Within r2SCAN, an O atom (of a hydroxyl; neighbours Ga at 1.88 Å (which has 5 O), Zn at 2.12 Å (4 O); H at 0.970 Å; 0.97 Å from the defect) at interstitial H (charge +1; as a hydroxyl; nearest metals Ga at 2.4 Å, Zn at 2.7 Å, Ga at 2.8 Å, Zn at 2.8 Å and Ga at 3.4 Å) in amorphous Ga-Zn oxide (Ga:Zn = 1:1) (remark: such values missed their lab check; a learned potential made the glass; the sign means little, as η is near 1) is found to have a ¹⁷O quadrupolar coupling constant C_Q of 6.95 MHz and a quadrupolar asymmetry of 0.95.

An O atom (bonded to 1 In and 3 Zn; 3.23 Å from the defect) at an O vacancy (charge 0; the missing O was bonded to 3 In and 2 Zn; nearest metals Zn at 1.6 Å, In at 1.9 Å, In at 2.4 Å, Zn at 2.4 Å and In at 2.7 Å) in amorphous In-Zn-O with In:Zn = 1:2 was studied in HSE06 on r2SCAN geometries (remark: such values missed their lab check; a learned potential made the glass; includes a lasting rearrangement of the glass), where its ¹⁷O quadrupolar coupling constant C_Q equals 1.98 MHz.

Within r2SCAN, an O atom (bonded to 3 Ga; 3.29 Å from the defect) at an O vacancy holding one H (charge +1; as H on metal; the missing O was bonded to 1 In and 2 Ga; nearest metals Ga at 1.8 Å, In at 2.3 Å, Ga at 3.0 Å, Ga at 3.6 Å and Ga at 3.7 Å) in amorphous In-Ga oxide (In:Ga = 1:5) (remark: such values missed their lab check; a learned potential made the glass; includes a lasting rearrangement of the glass) is found to have a ¹⁷O quadrupolar coupling constant C_Q of 5.68 MHz and a quadrupolar asymmetry of 0.38.

Within HSE06 on r2SCAN geometries, an O atom (bonded to 1 In and 3 Ga; 3.67 Å from the defect) at interstitial H (charge -1; as a hydroxyl; nearest metals Ga at 2.5 Å, In at 2.5 Å, In at 2.7 Å, In at 2.7 Å and In at 2.8 Å) in amorphous In-Ga-O with In:Ga = 1:1 (remark: such values missed their lab check; a learned potential made the glass; it may ionize in a larger cell; metals trap two of the electrons, and in HSE06 such forms are almost never as stable as charge +1; includes a lasting rearrangement of the glass) is found to have a ¹⁷O quadrupolar coupling constant C_Q of 3.88 MHz.

Within LAK on r2SCAN geometries, an O atom (bonded to 4 In; 3.26 Å from the defect) at interstitial H (charge +1; as a hydroxyl; nearest metals In at 2.5 Å, In at 2.6 Å, In at 2.6 Å, In at 2.8 Å and In at 3.1 Å) in amorphous oxide with a metal composition of In:Ga:Zn = 10:1:1 (remark: such values missed their lab check; a learned potential made the glass; includes a lasting rearrangement of the glass) is found to have a ¹⁷O quadrupolar coupling constant C_Q of 3.86 MHz.

An O atom (bonded to 3 In at 2.13 to 2.17 Å) in amorphous In-Zn-O with In:Zn = 2:1 (defect-free, melt-quenched sample 5) was studied in HSE06 on r2SCAN geometries (remark: such values missed their lab check; a learned potential made the glass), where its ¹⁷O quadrupolar coupling constant C_Q equals 4.79 MHz.

An O atom (bonded to 2 In and 1 Zn; 3.27 Å from the defect) at an O vacancy (charge +2; the missing O was bonded to 3 In; nearest metals In at 2.3 Å, In at 2.5 Å, In at 2.8 Å, In at 3.0 Å and In at 3.1 Å) in amorphous oxide with a metal composition of In:Ga:Zn = 4:1:1 was studied in HSE06 on r2SCAN geometries (remark: such values missed their lab check; a learned potential made the glass), where its ¹⁷O quadrupolar coupling constant C_Q equals 4.46 MHz.

Within HSE06 on r2SCAN geometries, an O atom (bonded to 1 In, 2 Ga and 1 Zn at 1.93 to 2.38 Å) in amorphous oxide with a metal composition of In:Ga:Zn = 3:2:1 (defect-free, melt-quenched sample 4) (remark: such values missed their lab check; a learned potential made the glass) is found to have a ¹⁷O quadrupolar coupling constant C_Q of -1.29 MHz.